Simulation summary

formula	symmetry	system	theory	remark	result
the reaction MoI4* + Si* → MoI3* + SiI* on Mo(110) precovered with 10.7 Si per nm²	-	1.12 nm² cell	harmonic transition-state theory on optB88-vdW//rev-vdW-DF2	the same calculation in rev-vdW-DF2 missed its lab check on clean surfaces' barriers; an adsorbed state may be short-lived; a lower path, on which other bonds change too, may exist; may be too fast, as any rise to the separated fragments isn't counted	log10 of the forward rate constant in s⁻¹ (200 °C, per site at unit coverages) 5.3; log10 of the forward rate constant in s⁻¹ (300 °C, per site at unit coverages) 6.5; log10 of the forward rate constant in s⁻¹ (400 °C, per site at unit coverages) 7.4
polar Pca2_1 ZrO₂(001) slab between the Ti faces of two TiN(111) electrodes shorted together	-	8 cation planes thick, rock-salt TiN strained to fit the film, abrupt single-domain model, polarization counted from cubic fluorite, with 1/2 O removed and 1/2 F added for each outermost cation at its top interface, polarized toward the top interface, planes counted from the interface that the polarization points away from	r2SCAN+rVV10	not checked against measurements	density of states at the Fermi level in cation plane 1 0.24 per eV per cation; density of states at the Fermi level in cation plane 2 0.017 per eV per cation; density of states at the Fermi level in cation plane 3 0.0019 per eV per cation; density of states at the Fermi level in cation plane 4 0.00031 per eV per cation; density of states at the Fermi level in cation plane 5 0.00059 per eV per cation; density of states at the Fermi level in cation plane 6 0.0077 per eV per cation
plasma-free ALD of ruthenium on (101̄1)-oriented ruthenium (first pulse Ru(C₆H₆)(chd), second pulse HCOOH)	-	doses: 10 Pa for 2 s then 100 Pa for 10 s, with 5 s purges, chd: 1,3-cyclohexadiene	a mean-field microkinetic model on rev-vdW-DF2 (worse than guessing on published processes)	this model missed its lab check; the model has no sink for the precursor's carbon, so any that stays limits growth; no growth of Ru, with solid C favoured; that may be false, as this functional puts deposition too far uphill	net Ru growth per cycle (100 °C) 0.018 atoms/nm²; net Ru growth per cycle (200 °C) 0.00 atoms/nm²
one additional O atom incorporated in an amorphous Ni₅₀Ta₅₀ matrix	-	in one cell, at the most stable site, with nearby atoms Ta 2.05, Ta 2.06, Ta 2.06, Ta 2.07 Å away, without zero-point energy	RPBE on rescaled r2SCAN geometries	not checked against measurements; a learned potential made the glass	solution energy at the most stable site (per atom, from triplet O2 gas) -3.25 eV
a single Si adatom on bare RuAl(110)	-	-	transition-state theory on rev-vdW-DF2	the same calculation in r2SCAN+rVV10 missed its lab check on barriers	rate per path of hopping in the easiest direction (25 °C) 1.5e-08 s⁻¹; rate per path of hopping in the easiest direction (100 °C) 0.00023 s⁻¹; rate per path of hopping in the easiest direction (250 °C) 14 s⁻¹; rate per path of hopping in the easiest direction (400 °C) 6200 s⁻¹
SiHCl₂OCH₃ + CH₃OH → SiHCl(OCH₃)₂ + HCl (gas-phase protonolysis)	-	-	PBE0-D3(BJ)//ωB97X-D3(BJ)	-	reaction enthalpy at 298 K -11.2 kJ/mol
HfSiO₄	I4₁/amd	vanadium replacing Hf, in its lowest form at each charge	DFT-HSE06	not checked against measurements	transition level above valence band (-1/-2) 5.16 eV; pressure coefficient of the transition level's height above the valence band (-1/-2) 48 meV/GPa; pressure coefficient of the transition level's depth below the conduction band (-1/-2) -23 meV/GPa
bare TiO₂ anatase (101) surface	-	N atom (in C6H14N; bonded to 2 C, and to Ti of the surface) of the adsorbed product of the step SiH3* → SiH2* + H* (earlier: SiH3(NiPr2) dissociates at its bond to NiPr2), coverage 0.86 per nm²	r2SCAN ΔSCF on r2SCAN+rVV10 geometries	its lab check passed, but had no case like this; the product may have lower forms	core-level N 1s binding energy (from the vacuum level of the adsorbate-free surface, calibrated to one measured line) 402.64 eV
α-quartz SiO₂	-	Al replacing Si neighboring C replacing Si, net spin 1 μB at charge 0 and 0 μB at charge -1	DFT-r2SCAN	this method missed its lab check	transition level above valence band (0/-1) 1.27 eV; transition level below conduction band (0/-1) 5.34 eV
bare Ge(100), with buckled dimers (p(2×2))	-	band of the Mo-O stretch of O bonded to Mo (one mode per cell) at the reacting site before the step MoO2Cl* → MoO2* + Cl* (earlier: MoO2Cl2 dissociates at its bond to Cl), 1.3 nm² cell	rev-vdW-DF2	-	mean length of the stretching bonds 1.697 Å
fully H-passivated, Si-terminated 4H-SiC(0001), one H per top Si	-	recoil ejection of C from the surface, kick 50° from the outward normal at a random open azimuth to the C atom, which has 4 C-Si bonds to the surface and lies 2.10 Å below the highest atom, 0.98 nm² cell at 0 K	r2SCAN+rVV10 on r2SCAN geometries	not checked against measurements	frozen-atom removal energy (to take neutral C far away with every atom frozen) 13.32 eV
short-circuited Pt(110)/HfO₂(001)/Pt(110) capacitor with a polar Pca2_1 film	-	8 cation planes thick, fcc Pt strained to fit the film, abrupt single-domain model, polarization counted from cubic fluorite, polarized from bottom to top, with one O moved from the film's outermost layer into the electrode at the top interface, one per 79 Å², neutral cell	PBEsol with a finer k-mesh on r2SCAN+rVV10 geometries	the same calculation in r2SCAN+rVV10 missed its lab check; the electrode is strained by up to 6.2%; an electrode reconstructed; the defect may be spread over several sites	energy to move that O into the electrode 3.71 eV